Simulation summary

KPd2Sb [Pnma] by DFT-r2SCAN → total magnetic moment per atom 0.0 μB/atom